At the r²SCAN+rVV10 level, a shorted capacitor of wurtzite Al0.86B0.14N (0001) between N-ended MoN(0001) electrodes (8 cation planes thick, ordered alloy with zigzag chains of the rarer cation, NiAs-type MoN strained to fit the film, abrupt single-domain model, at the interface that the polarization points toward) (remark: not checked against measurements; the electrode is strained by up to 6.4%; an electrode reconstructed) shows a N(film)–N(electrode) contacts per unit interface area of 1.8 per nm², a shortest interatomic distance between nitrogen in the film and nitrogen in the electrode of 1.45 angstrom, a mean interatomic distance for film–electrode N···N contacts of 1.45 angstrom, an areal density of Al(film)–N(electrode) contacts of 17.9 per nm², a shortest Al(film)–N(electrode) distance of 1.85 angstrom and an average Al–N contact length (Al in the film, N in the electrode) of 2.04 angstrom.